Simulation summary

## ordered Ga₀.₂₅Al₀.₂₅In₀.₅N (Pc, monoclinic)
r²SCAN+D3(BJ)-ATM results
static dielectric constant: 10.7

## SrTa₂O₆ (Pbam, orthorhombic)
r2SCAN results
formation energy: -3.27 eV/atom

## MgZnSnO₄ (Imma, orthorhombic)
LDA results
remark: doubtful: it includes the strain energy of another functional's geometry
formation energy: -2.28 eV/atom

## wurtzite ZnSe (P6₃mc, hexagonal), +1% axial strain in the [1-100] direction
r2SCAN results
calculated smallest direct gap: 1.882 eV
measured: unstrained ZnSe (wurtzite, P63mc): band gap 2.8 eV